Calculated properties

DFT-HSE06 run on 3R-CuLaO2 finished: computed direct band gap = 4.015 eV
PET-OMat-S (machine-learned potential) run on orthorhombic TaHfSi in Ima2 finished: Hill-averaged shear modulus GH = 103.1 GPa, E_VRH = 257.3 GPa, νH = 0.248, aggregate compressional wave velocity VP = 4.983 km/s, vt (polycrystal) = 2.883 km/s, elastic Debye temperature θD = 368.4 K